First-principles data

Q: What does DFT (r2SCAN) give for an In atom (bonded to 5 O at 2.06 to 2.26 Å) in a-InGaZnO4 at a low density of 4.75 g/cm³ (pristine structure from quench run 6) (remark: such values missed their lab check, which had only other elements; a learned potential made the glass)?
A: The quadrupole coupling C_Q of ¹¹⁵In is 318 MHz and the field-gradient asymmetry η is 0.89.